{"formula": "Cd4HgSSeTe3", "sg": "Cm", "xc": "Stillinger-Weber (force field)", "transverse sound velocity vt of the polycrystalline aggregate [km s⁻¹]": 1.930, "Debye characteristic temperature from elastic data [K]": 204.9}
{"formula": "PdCuAsSe", "sg": "P4/nmm", "xc": "HSE06", "mean atomic volume [A^3/atom]": 22.3}